Within RPBE on r2SCAN+rVV10 geometries, single Cu atom on freestanding h-BN monolayer with a 21.8° tilt grain boundary of pentagon-heptagon (5-7) pairs containing N-N bonds (remark: not checked against measurements) is found to have a barrier to pass through the sheet from where it lands (from above) of 1.66 eV and a barrier to pass through the sheet from where it lands (from below) of 2.06 eV. Ag adatom on free-standing graphene with a divacancy was studied in RPBE on r2SCAN+rVV10 geometries (remark: not checked against measurements; a trap on the path costs more to leave; leaving the opening costs more), where its barrier to pass through the sheet from where it lands equals 0.46 eV. single Sc atom on freestanding 1H-WS₂ monolayer with two adjacent S column vacancies (four S atoms missing) was studied in rev-vdW-DF2 on r2SCAN+rVV10 geometries (remark: not checked against measurements), where its barrier to pass through the sheet from where it lands equals 3.22 eV. one cadmium atom on an unsupported, defect-free monolayer of 1H-TaS₂ was studied in r2SCAN+rVV10 on rev-vdW-DF2 geometries (remark: not checked against measurements; noisy, as this method makes the sheet falsely magnetic), where its barrier to pass through the sheet from where it lands equals 4.41 eV.